DFT results

Pd2AgSb, (110) slab, about 9 Å thick, orientation given in the ordered crystal's axes, with lithium in place of the outermost silver; HSE; theoretical energy band gap 0.0 eV